Simulation summary

Task: estimate the HSE06 result for Ba2NbSnO6 (Fm-3m).
Answer: electronic DOS in a window of about ±0.2 eV centered on the Fermi energy 0.160 states/eV per atom, G_VRH 70.02 GPa, modulus of elasticity (Hill average) 180.3 GPa, elastic tensor component C11 250.3 GPa, elastic tensor component C12 87.34 GPa and elastic tensor component C44 63.26 GPa

Q: What does AM05 give for Hf2Ta2CN3 (No. 47)?
A: The electronic DOS in a window of about ±0.2 eV centered on the Fermi energy is 0.318 states/eV per atom.

Task: estimate the LDA result for LuCoIrGe2 (No. 119).
Answer: electronic DOS in a window of about ±0.2 eV centered on the Fermi energy 0.451 states/eV per atom

Q: What does HSE06 give for NiAg8 (No. 139)?
A: The electronic DOS in a window of about ±0.2 eV centered on the Fermi energy is 0.250 states/eV per atom.

Q: What does optB88-vdW give for ZrMoS4 (R3m)?
A: The electronic DOS in a window of about ±0.2 eV centered on the Fermi energy is 0.330 states/eV per atom.

Q: What does TM give for Sc2HfIr2 (No. 164)?
A: The electronic DOS in a window of about ±0.2 eV centered on the Fermi energy is 0.598 states/eV per atom.

Task: estimate the rev-vdW-DF2 result for Ti5Ru (Cmmm) (+2% uniaxial strain along [100]).
Answer: electronic DOS in a window of about ±0.2 eV centered on the Fermi energy 1.286 states/eV per atom

Q: What does v2-sregTM give for ordered Hf1.5Zr0.5Al (No. 164) (lattice parameters set to Hf3NbAl2 values)?
A: The electronic DOS in a window of about ±0.2 eV centered on the Fermi energy is 0.882 states/eV per atom.